- Rh4Cu (space group R-3m), (10-11) surface, 4.6 Å film: DFT-HSE06 D(E) averaged from about 0.2 eV below to about 0.2 eV above EF 0.765 states/eV per atom
- Y4ZnAl, (101) film, about 10 Å thick, with Sc for the outermost Y: vdW-DF-cx D(E) averaged from about 0.2 eV below to about 0.2 eV above EF 1.296 states/eV per atom